First-principles data

Crystal	Space group	Method	E_f [eV atom⁻¹]
Tm2S3 (dithulium trisulfide)	Ia-3, no. 206	rev-vdW-DF2	-2.17
CoSb2O6 (cobalt(II) antimonate)	P4_2/mnm, no. 136	PBE	-1.21